DFT results

compound & space group & method & result & measured \\
\hline
Sc$_2$CuO$_4$ & I4/mmm & r2SCAN+rVV10 & density 4.83 g/cm³; energy above competing phases 486 meV/atom; cohesive energy 5.96 eV/atom & - \\
silver sulfide iodide (Ag$_3$SI) & R3 & r2SCAN+D4 & density 6.92 g/cm³; energy above competing phases 24 meV/atom & Ag3SI (β, Pm-3m): density 6.86 g/cm³ (single crystal, measured density) \\
Bi3O3ClF2 & P4/nmm & PBE & density 8.04 g/cm³; energy above competing phases 12 meV/atom; cohesive energy 3.91 eV/atom & - \\
Mn$_4$NI$_5$ & P31m & r2SCAN+U+rVV10 & density 4.73 g/cm³; energy above competing phases 77 meV/atom & - \\